Computed values

zinc-blende Si$_{0.5}$Ge$_{0.5}$, B-on-Si substitution, 1 out of 16 | r²SCAN | theoretical largest gap near E$_{F}$ 0.713 eV | theoretical gap between the highest occupied and lowest unoccupied levels 0.000 eV; vs experiment: Si0.5Ge0.5 (alloy, amorphous): optical gap = 1.45 eV (film, hydrogenated a-Si,Ge:H, about 50 at.% Ge, glow discharge, Tauc plot)
K3P (space group P63/mmc), (0001) surface, 19.4 Å film | PBEsol (remark: doubtful: it includes the strain energy of another functional's geometry) | surface energy 0.2 J/m²
In2AlPAs2 (space group P3m1), neutral In vacancy (next to 1 As and 3 P), 24-atom cell | PBE | average outward displacement of the defect's nearest neighbors -0.166 angstrom | maximum change in position of a host atom 0.178 angstrom
SnGe$_{2}$SeTe$_{2}$ (11-20) (space group No. 156), 6.3 Å slab | MACE-MPA-0 (machine-learned potential) | surface energy 0.3 J/m²